Computed values

| crystal | space group | theory | result |
|---|---|---|---|
| La2AuGe | Amm2 | DFT (PBEsol) | near-Fermi-level density of states (DOS, window half-width ≈ 0.2 eV) 0.848 states/eV per atom; mean carrier speed at the Fermi energy 2.448 10⁵ m/s; VRH shear modulus G 25.78 GPa; isotropic Young's modulus in the Voigt–Reuss–Hill (VRH) scheme 68.62 GPa; unscreened plasma energy averaged over polarisation directions 2.703 eV; ρ_0λ averaged over transport directions 20.20 10⁻¹⁶ Ω m² |
| Sr₂YScAg₄Zn₂ | C222 | AM05 | near-Fermi-level density of states (DOS, window half-width ≈ 0.2 eV) 0.908 states/eV per atom |